{"formula": "CsGeF3", "sg": "R3c", "xc": "PBEsol", "calculated E_g (direct) [eV]": 4.096}
{"formula": "CuAg2PCl6", "sg": "R3", "xc": "HSE06+D3", "calculated E_g (direct) [eV]": 3.026}